DFT results

When the K₂NiO₂(001) surface [I4/mmm] (terminated by K over O, from the bulk band edges) is calculated with HSE06, the ionization potential is 4.37 eV. We ran HSE06 on the Al₂BiLaO₆(130) surface [Imm2] (terminated by a half layer of LaO over O, from the bulk band edges) and found that its ionization potential is 6.38 eV.